Simulation summary

AlMo4 (I4/m)
functional: PET-MAD-S 1.6 (machine-learned potential)
stiffness matrix element C44: 97.09 GPa
VRH Poisson's ratio: 0.275
speed of sound (longitudinal, polycrystalline): 6.080 km/s
isotropic aggregate VS: 3.388 km/s
Debye temperature from elastic constants: 450.6 K

CuPtCo (P4/nmm, no. 129)
functional: HSE06
stiffness matrix element C44: -147.9 GPa
maximum atom-resolved spin moment: 2.203 μ_B

MgCd4S5 (I-4)
functional: PET-OMAD-S+D3(BJ) (machine-learned potential)
stiffness matrix element C44: 23.75 GPa
VRH Poisson's ratio: 0.387
speed of sound (longitudinal, polycrystalline): 4.347 km/s
isotropic aggregate VS: 1.866 km/s
Debye temperature from elastic constants: 219.0 K

Cd2Zr2Zn (I4/mmm)
functional: PET-MAD-S 1.6 (machine-learned potential)
stiffness matrix element C44: 60.07 GPa
VRH Poisson's ratio: 0.328
speed of sound (longitudinal, polycrystalline): 4.024 km/s
isotropic aggregate VS: 2.034 km/s
Debye temperature from elastic constants: 250.0 K

TaV2Mo5 (I4/mmm)
functional: PET-OMat-S (machine-learned potential)
stiffness matrix element C44: 59.52 GPa
VRH Poisson's ratio: 0.351
speed of sound (longitudinal, polycrystalline): 5.650 km/s
isotropic aggregate VS: 2.707 km/s
Debye temperature from elastic constants: 363.8 K

LaCsSeTe (R3m, no. 160)
functional: PET-OMAD-S (machine-learned potential)
stiffness matrix element C44: 17.35 GPa
VRH Poisson's ratio: 0.298
speed of sound (longitudinal, polycrystalline): 3.004 km/s
isotropic aggregate VS: 1.610 km/s
Debye temperature from elastic constants: 159.1 K

Cu2AgPd3 (P-3m1, no. 164)
functional: MACE-MPA-0 (machine-learned potential)
stiffness matrix element C44: 41.71 GPa
VRH Poisson's ratio: 0.337
speed of sound (longitudinal, polycrystalline): 4.421 km/s
isotropic aggregate VS: 2.194 km/s
Debye temperature from elastic constants: 298.6 K

IrMn3Sc2 (R-3m, no. 166)
functional: HSE06
remark: doubtful: it relaxed to a cell whose proportions differ from the given one's by over 8%
stiffness matrix element C44: 41.79 GPa
maximum atom-resolved spin moment: 4.148 μ_B